Computed values

According to PBE0-D3(BJ), the gas-phase reaction WCp2H2 → WCpH2 + Cp has a shortest W-C separation between the reactant's central atom and its leaving ligand of 2.216 Å, a longest W-C(leaving ligand) distance in the reactant geometry of 2.330 Å, a total Wiberg-Mayer bond index to the leaving ligand of 1.82, a net Bader charge on the leaving group in the reactant of -0.46 e and an electronic dissociation energy to unrelaxed fragments of 676 kJ/mol.